formula	case	theory	remark	result
RhCl(CO)2 adsorbed on Rh(211) with a precoverage of 7.5 CH3 nm⁻²	lateral cell area: 1.07 nm²	optB88-vdW//rev-vdW-DF2	the same calculation in rev-vdW-DF2 missed its lab check on clean surfaces; the layer rearranges into a higher form than its reference, and a lower one may exist	adsorption energy (negative if bound) -1.69 eV
octafluorocyclobutane adsorbed on bare wurtzite ZnO(10-10)	coverage 0.75 per nm², intact	RPBE-D3//r2SCAN+rVV10	not checked against measurements	adsorption energy (negative if bound) -0.34 eV
atomic fluorine adsorbed on iridium (111) with boron preadsorbed at 23.3 atoms/nm²	lateral cell area: 1.03 nm²	r2SCAN+rVV10//rev-vdW-DF2	the same calculation in rev-vdW-DF2 missed its lab check on clean surfaces; the search may have missed a lower arrangement of the layer	adsorption energy (negative if bound) -5.36 eV; change in adsorption energy from the clean surface (positive if weaker) -1.84 eV
next CH3 adsorbed on the (10-15) face of ruthenium with an existing adlayer of 7.4 CH3/nm²	lateral cell area: 1.35 nm²	RPBE//rev-vdW-DF2	the same calculation in rev-vdW-DF2 missed its lab check on clean surfaces	adsorption energy (negative if bound) -0.84 eV; change in adsorption energy from the clean surface (positive if weaker) 1.28 eV
HBr adsorbed on fluorinated monoclinic ZrO2(001), with 7.5 bridging F per nm²	coverage 0.93 per nm², intact	rev-vdW-DF2//r2SCAN+rVV10	not checked against measurements; at best metastable, as a reacted form is lower in r2SCAN+rVV10	adsorption energy (negative if bound) -0.47 eV
Cl2 adsorbed on bare bixbyite-structured In2O3(111)	intact molecule, surface coverage 0.56 nm^-2	HSE06-D3//r2SCAN+rVV10	not checked against measurements; at best metastable, as a reacted form is lower in r2SCAN+rVV10	adsorption energy (negative if bound) -0.54 eV
CH3C(CH3)C(CH3)CH3 adsorbed on Al/Ru-terminated RuAl(110)	-	optB88-vdW//rev-vdW-DF2	the same calculation in rev-vdW-DF2 missed its lab check	adsorption energy (negative if bound) -1.16 eV; formation energy (against CH4(g) and H2(g)) 3.31 eV
SiMe2(NMe2)2 adsorbed on a free monolayer of WS2	intact molecule, surface coverage 0.72 nm^-2	RPBE-D3//r2SCAN+rVV10	not checked against measurements	adsorption energy (negative if bound) -0.63 eV
ScCp2Cl adsorbed on Al/Sc-terminated Al3Sc(111) precovered with 10.3 Sc per nm²	lateral cell area: 2.03 nm²	rev-vdW-DF2	this method missed its lab check on clean surfaces; the program warned about an electronic state; an adsorbed state may be short-lived; it may split as it lands	adsorption energy (negative if bound) -3.31 eV
N2O adsorbed on fluorinated bixbyite Y2O3(111) with 3.1 bridging F per nm²	intact molecule, surface coverage 0.52 nm^-2	RPBE-D3//r2SCAN+rVV10	not checked against measurements	adsorption energy (negative if bound) -0.32 eV
CoCp2 adsorbed on fluorinated anatase TiO2(101), with 5.2 terminal F and 5.2 bridging F per nm²	coverage 0.86 per nm², intact	RPBE-D3//r2SCAN+rVV10	not checked against measurements; a self-trapped state could be lower; the gap nearly closes, so it's sensitive to the cell and method	adsorption energy (negative if bound) -2.54 eV
SiH3CH3 on the Si-terminated (10-12) surface of TaSi2 precovered with 9.2 Cl/nm²	lateral cell area: 1.53 nm²	optB88-vdW//rev-vdW-DF2	the same calculation in rev-vdW-DF2 missed its lab check on clean surfaces; the surface itself rearranges; the layer has a lower arrangement that the search missed; may include a further rebuilding of the surface; the layer is metastable	adsorption energy (negative if bound) -0.36 eV